Compound	Symmetry	Method	Unscreened free-electron (Drude) plasma energy [eV]	Minimum principal-axis bare plasma energy ħω_p,min [eV]	Lowest plasmon excitation energy [eV]	Interband absorption edge [eV]	Transparency window width above the plasmon energy [eV]	Solar energy absorption of an opaque layer [%]
SrBi2F11	Ibam	r²SCAN	1.47	0.23	1.40	0.67	3.83	86